Computed values

[ωB97M-V/C-PCM//B3LYP-D4] OH⁻-mediated Si–N bond breaking in the Si(OH)3-NHSiH3 cluster model of silicon nitride in water, 1 extra explicit H2O, 1 M etchant, associative mechanism (remark: this method missed its lab check; in ωB97M-V/SMD it lies below a neighboring minimum, so is no barrier from that side; with so few waters the separated reactants lie too high, so the etchant seems too reactive): G(TS3, Si-N breaking + H transfer) − G(separated reactants) at 25 °C = 10.5 kJ/mol
[ωB97M-V/C-PCM//B3LYP-D4] aqueous cleavage of the Si-O bond of Si(OH)2-O in the ring Si(OH)2O(SiH2O)3 (a cluster model of SiO2) by HF with HCl, with 3 extra water molecules treated explicitly, 1 mol L⁻¹ preassembled etchant, via an associative pathway (remark: this method missed its lab check; in ωB97M-V/SMD it lies below a neighboring minimum, so is no barrier from that side): TS3 free energy referenced to the free reactants (H transfer, 25 °C) = 40.2 kJ/mol, ΔG(TS4) vs. separated reactants (Si–O cleavage, 25 °C) = 40.0 kJ/mol
[PBE0-D3(BJ)/SMD//B3LYP-D4] reaction of the HF2⁻ anion with Si(OSiH3)F2–OSiH3 (model compound for SiO2) that cleaves the Si–O linkage in water, microsolvated by 6 extra waters, 1 mol/L etchant, associative route (remark: this method missed its lab check; in ωB97M-V/SMD it lies below a neighboring minimum, so is no barrier from that side): TS3 free energy referenced to the free reactants (H transfer, 25 °C) = 5.4 kJ/mol
[DLPNO-CCSD(T)/CBS//B3LYP-D4 plus ωB97M-V/SMD solvation] reaction of the OH⁻ anion with SiF3–N(CH3)SiH3 (model compound for SiCN) that cleaves the Si–N linkage in water, microsolvated by 3 extra waters, 1 mol/L etchant, associative route (remark: this method missed its lab check; in ωB97M-V/SMD it lies below a neighboring minimum, so is no barrier from that side): TS3 free energy referenced to the free reactants (H transfer, 25 °C) = -20.2 kJ/mol, ΔG(TS4) vs. separated reactants (Si–N cleavage, 25 °C) = -42.9 kJ/mol
[r²SCAN-D4/SMD//B3LYP-D4] aqueous cleavage of the Si-O bond in SiF3-OH by H2O with help from H3PO4, microsolvated by 3 extra waters, 1 mol/L etchant, associative route (remark: this method missed its lab check; in ωB97M-V/SMD it lies below a neighboring minimum, so is no barrier from that side; a structure keeps a stray imaginary mode): TS3 free energy referenced to the free reactants (H transfer, 25 °C) = 6.1 kJ/mol
[ωB97M-V/C-PCM//B3LYP-D4] aqueous OH⁻ attack on the Si-H bond of the silicon native oxide model cluster Si(OSiH3)2(SiH3)-H in the presence of N(CH3)4⁺, with 3 extra water molecules treated explicitly, 1 mol L⁻¹ preassembled etchant, via an associative pathway (remark: this method missed its lab check; in ωB97M-V/SMD it lies below a neighboring minimum, so is no barrier from that side): TS3 free energy referenced to the free reactants (H transfer, 25 °C) = -4.3 kJ/mol
[ωB97M-V/C-PCM//B3LYP-D4] oxidation of the Si-H bond of SiF3-H by H2O2 in aqueous NH3, 3 additional explicit water molecules, 1 M preassociated etchant, stepwise oxidation (remark: this method missed its lab check; probably too high, as this functional overestimates saddles with a long O-O bond): Gibbs energy of the third transition state relative to the separated reactants (H-O forms, Si-H breaks, O-O breaks and H transfer, 25 °C) = 56.7 kJ/mol
[r²SCAN-D4/SMD//B3LYP-D4] Si–Si hydrolysis of Si(SiH3)3-SiH3 (silicon cluster model, aqueous, NH3-assisted), microsolvated by 3 extra waters, 1 mol/L etchant, associative route (remark: this method missed its lab check; in ωB97M-V/SMD it lies below a neighboring minimum, so is no barrier from that side): TS3 free energy referenced to the free reactants (H transfer, 25 °C) = 82.1 kJ/mol
[r²SCAN-D4/SMD//B3LYP-D4] combined attack of H3PO4 and H3O⁺ on a SiF3-OSi(OH)3 cluster representing SiO2 with Si–O bond rupture in aqueous medium, with 3 extra water molecules treated explicitly, 1 mol L⁻¹ preassembled etchant, via an associative pathway (remark: this method missed its lab check; in ωB97M-V/SMD it lies below a neighboring minimum, so is no barrier from that side; a structure keeps a stray imaginary mode; the vibrations don't confirm a saddle): TS3 free energy referenced to the free reactants (H transfer, 25 °C) = 37.3 kJ/mol
[ωB97M-V/SMD//B3LYP-D4] ScCl2(H2O)-NHSc(OH)2(H2O) + H2O2(aq) Sc-N bond-cleavage step without O-O scission, on a cluster model of ScN, 3 additional explicit H₂O, etchant at 1 mol L⁻¹, path starting with binding of the new group at the metal center (remark: this method missed its lab check; no saddle was found, so a constrained structure stands in for it; includes the metal's uptake of water; the metal may hold too few waters; forms with a further bridge, which can be much lower, were left out): Gibbs free energy change from the isolated reactants to transition state 3 (scandium–nitrogen bond scission) at 25 °C = -51.7 kJ/mol
[ωB97M-V/C-PCM//B3LYP-D4] H3O⁺-assisted hydrolytic cleavage of the Ge–O linkage of Ge(OH)3-OSiH3 (a molecular model of SiGe oxide) in water, microsolvated by 4 extra waters, 1 mol/L etchant, associative route (remark: this method missed its lab check; in ωB97M-V/SMD it lies below a neighboring minimum, so is no barrier from that side; probably too high, as the hydronium must stay beside the bond): TS3 free energy referenced to the free reactants (H transfer, 25 °C) = 53.2 kJ/mol, ΔG(TS4) vs. separated reactants (Ge–O cleavage, 25 °C) = 56.5 kJ/mol
[LC-ωPBE-D3(BJ)/SMD//B3LYP-D4] the aqueous cleavage of the Ti-O bond of TiF3-OSi(OH)3 (a cluster model of a silicate of Ti) by HF2⁻, 3 further explicit waters, etchant at 1 mol/L, a path on which the metal first binds the new group (remark: this method missed its lab check; in ωB97M-V/SMD it lies below a neighboring minimum, so is no barrier from that side; includes the metal's uptake of water; the metal may hold too few waters; forms with a further bridge, which can be much lower, were left out): TS3 free energy referenced to the free reactants (H transfer, 25 °C) = -74.5 kJ/mol